DFT results

Formula, Space group, System, Functional, Remark, Result, measured
Hg4Te2SSe, Cm, -, DFT (r2SCAN), -, formation energy -0.18 eV per atom, -
double perovskite BiLuBa2O6, -, -, sX-LDA, -, calculated band gap 3.45 eV, -
Rh2AgGe (rhodium silver germanide), P4/mmm, "P4/mmm configuration, 67% heteroatomic pairs", DFT (r2SCAN), -, calculated band gap 0.00 eV, -
Ca2Pd6B (calcium palladium boride), Fm-3m, -, rVV10, -, density of states within about 0.2 eV of the Fermi level 0.200 states/eV per atom, -
Mg-Hf-Rh-Zn compound MgHfRh4Zn2, P4/mmm, "P4/mmm configuration, 33% heteroatomic pairs", DFT (r2SCAN), -, lattice constant a 4.378 Å; lattice constant c 6.057 Å; density 10.66 g/cm³; mean distance to the nearest neighbour 2.642 Å, -
Pt-Co-Ni-Al compound PtCo2Ni2Al5, R3m, -, DFT (PBEsol), doubtful, net magnetic moment 0.07 μB per atom, -
Sr2SnS3 (strontium tin sulfide), C2/c, -, DFT (PBEsol), -, volume 26.0 Å³ per atom, -
CsKCa2Sb2 (cesium potassium calcium antimonide), P4mm, lattice parameters set to CsKCa2Bi2 values, DD-RSH-CAM, -, onset of strong absorption (10 per μm) 2.932 eV; reflectance at 589 nm 20.16 %; refractive index at 589 nm 2.630; extinction coefficient at 589 nm 0.000; refractive index at 193 nm 0.894; extinction coefficient at 193 nm 1.190, -
Hf-Cr-Au compound HfCrAu6, P4/mmm, -, MACE-MPA-0 (machine-learned potential), not the ground state, shear modulus (Hill average) 24.49 GPa; Young's modulus (Hill average) 69.14 GPa; elastic constant C11 151.9 GPa; elastic constant C12 113.1 GPa; elastic constant C13 122.3 GPa; elastic constant C33 149.5 GPa, -
Cr-Co-Ga compound CrCo4Ga3, P4/mmm, at a pressure of 12 GPa, HISS, -, net magnetic moment 0.74 μB per atom, "CoCr0.25Ga0.75 (alloy) at ambient pressure: saturation moment per atom 0.35 μB (0 K, quenched, bulk magnetic measurements)"
AlSc6InN8, C2/m, -, DFT (r2SCAN), -, mean distance from the Al site to its 6 nearest neighbours 2.166 Å, -
Ni2AuZn, P4/mmm, -, DFT (r2SCAN), -, elastic constant C12 141.8 GPa; elastic constant C13 155.2 GPa; elastic constant C33 225.6 GPa; elastic constant C44 105.5 GPa; largest spin moment on one atom 0.385 μB; Poisson's ratio (Hill average) 0.331, -
WSi2 (tungsten silicide), Pnma, "(001)-plane biaxial strain: +1.6%, cell clamped out of plane", rev-vdW-DF2, -, density of states within about 0.4 eV of the Fermi level 0.106 states/eV per atom, -
Au2Se (gold selenide), Pn-3m, -, PET-OMAD-S (machine-learned potential), -, shear modulus (Hill average) 7.25 GPa; Young's modulus (Hill average) 21.03 GPa; elastic constant C11 74.65 GPa; elastic constant C12 67.79 GPa; elastic constant C44 11.90 GPa; Poisson's ratio (Hill average) 0.450, -
laitakarite (Bi4Se3), -, +2.4% [11-20] uniaxial strain, r2SCAN+D3(BJ), -, lattice constant a 4.270 Å; lattice constant c 40.35 Å; density 8.262 g/cm³; mean distance to the nearest neighbour 2.942 Å; shortest distance from Bi to its first shell of neighbours 2.877 Å; longest distance from Bi to its first shell of neighbours 3.095 Å, "unstrained Bi4Se3 (laitakarite type, R-3m): a = 4.27, c = 39.97 Å"
C7H7NO2S4, P2_1/c, at a pressure of 1 GPa, HSE06+D3, -, calculated band gap 2.15 eV, -